First-principles data

A slab cut parallel to the (001) plane of AgCl (approximately 8 Å thick, with Na on the outermost Ag sites) was studied in DFT-PBEsol, where its CBM depth below vacuum equals 2.72 eV.
Within r2SCAN+SOC, the (100) surface of TlIO4 [I41/a] (8.8 Å film) is found to have a CBM depth below vacuum of 4.99 eV.
Within vdW-DF3-opt2, the (110) surface of NaTl2AlF6 [Fm-3m] (5.9 Å film) is found to have a CBM depth below vacuum of 2.94 eV.
Within DFT-HSE06, the (11-20) surface of rhombohedral Hg₂CdMgTe₄ [R3m] (9.2 Å slab) is found to have a CBM depth below vacuum of 3.84 eV.
Within DFT (LDA), a slab cut parallel to the (001) plane of NaP (approximately 10 Å thick, with K on the outermost Na sites) is found to have a CBM depth below vacuum of 1.12 eV.
The (010) surface of monoclinic Zn₂SrK₂S₄ [C2/m] (4.0 Å slab) was studied in PBEsol+D3(BJ), where its CBM depth below vacuum equals 1.33 eV.
The (100) surface of tetragonal NbCs₂SeCl₅ [I4mm] (3.6 Å slab) was studied in GAM, where its CBM depth below vacuum equals 4.26 eV.
The (110) surface of cubic RbCs₂AsF₆ [Fm-3m] (10.0 Å slab) was studied in r2SCAN+rVV10, where its CBM depth below vacuum equals 1.20 eV.
The (010) surface of monoclinic Cd₅MgTe₆ [Cm] (20.6 Å slab) was studied in DFT-HSE06, where its CBM depth below vacuum equals 3.84 eV.
The (010) surface of monoclinic AlGa₃InSb₅ [Cm] (6.6 Å slab) was studied in GAM, where its CBM depth below vacuum equals 4.29 eV.
Within DFT-r2SCAN, the (001) surface of tetragonal CdK₂GeSe₄ [I-42m] (16.9 Å slab) is found to have a CBM depth below vacuum of 5.35 eV.
The (100) surface of HfAuN [I4/mmm] (3.9 Å film) was studied in DFT-r2SCAN, where its CBM depth below vacuum equals 3.94 eV.
The (001) surface of monoclinic AuCsSe₃ [C2/c] (10.6 Å slab) was studied in BLYP, where its CBM depth below vacuum equals 2.85 eV.
The (11-20) surface of KInSbH [R3m] (6.8 Å film) was studied in DFT-PBEsol, where its CBM depth below vacuum equals 3.35 eV.
Within r2SCAN+rVV10+SOC, the (11-20) surface of hexagonal CaBaS₂ [P6₃/mmc] (10.4 Å slab) is found to have a CBM depth below vacuum of 1.59 eV.
Within BEEF-vdW, the (110) surface of tetragonal BeCN₂ [I-42d] (13.6 Å slab) is found to have a CBM depth below vacuum of 2.39 eV.
The (001) surface of monoclinic IrScO₄ [P2₁/c] (7.0 Å slab) was studied in optPBE-vdW, where its CBM depth below vacuum equals 5.87 eV.
Within r2SCAN+D3(BJ)-ATM+SOC, a 2D slab of orthorhombic In₂SeS [Pmn2₁] (3L) is found to have a CBM depth below vacuum of 4.53 eV.
Within r2SCAN+D3(BJ), a sheet of YI3 [R-3] (2 layers) is found to have a CBM depth below vacuum of 3.49 eV.
Within WC, the (100) surface of orthorhombic Ag₂GeS₃ [Imm2] (5.7 Å slab) is found to have a CBM depth below vacuum of 4.34 eV.
The (001) surface of monoclinic ZrO₂ [C2/m] (13.0 Å slab) was studied in DFT-HSE06, where its CBM depth below vacuum equals 3.36 eV. When ZrO2 (phase not stated) is measured, the electron affinity is 2.4 eV.
Within DFT-HSE06, the (010) surface of monoclinic NbTaSnO₆ [Cm] (5.8 Å slab) is found to have a CBM depth below vacuum of 3.52 eV.
The (001) surface of orthorhombic WLa₂N₄ [Fddd] (16.4 Å slab) was studied in DFT-PBEsol, where its CBM depth below vacuum equals 3.85 eV.
The (001) surface of WTiO4 [P21] (10.1 Å film) was studied in DFT-PBEsol, where its CBM depth below vacuum equals 5.83 eV.
Within HISS, the (101) surface of tetragonal Rb₄SSe [P4/mmm] (4.5 Å slab) is found to have a CBM depth below vacuum of 0.98 eV.
The (100) surface of tetragonal SnHfSr₂O₆ [I4/m] (8.5 Å slab) was studied in PBE0@PBE, where its CBM depth below vacuum equals 2.71 eV.
The (110) surface of monoclinic NiY₂F₈ [C2/m] (11.0 Å slab) was studied in DFT-r2SCAN, where its CBM depth below vacuum equals 2.33 eV.
Within HISS+SOC, the (010) surface of tetragonal AlNi₂Hf₂Sb [I-42d] (10.5 Å slab) is found to have a CBM depth below vacuum of 3.96 eV.
Within DFT-r2SCAN, the (001) surface of Li2O [P42/mnm] (10.7 Å film) is found to have a CBM depth below vacuum of 1.45 eV.
The (001) surface of NaMoF6 [Fm-3m] (4.2 Å film) was studied in HSE03 (remark: doubtful: this k-mesh is coarse for a metal), where its CBM depth below vacuum equals 5.01 eV.
The (110) surface of tetragonal HgCdTe₂ [I-42d] (9.2 Å slab) was studied in DFT-PBEsol, where its CBM depth below vacuum equals 4.09 eV.
The (010) surface of monoclinic Al₃B₂P₄As [Cm] (7.1 Å slab) was studied in r2SCAN+D3(BJ), where its CBM depth below vacuum equals 4.42 eV.